Simulation summary

Q: What does r²SCAN give for an interface-adjacent As vacancy in the Al2O3/In0.5Ga0.5As(001) heterostructure with a cation-terminated In0.5Ga0.5As surface (7.9 Å into the In0.5Ga0.5As from interface 1, its upper cation-terminated (001) face against Al2O3) (remark: one site in one model; one charge is only metastable; the defect moves or rebonds away from this site; the same calculation in HSE06 missed its lab check)?
A: The transition level above valence band of In0.5Ga0.5As (-1/-3) is 0.82 eV and the transition level above valence band of In0.5Ga0.5As (-2/-3) is 0.79 eV.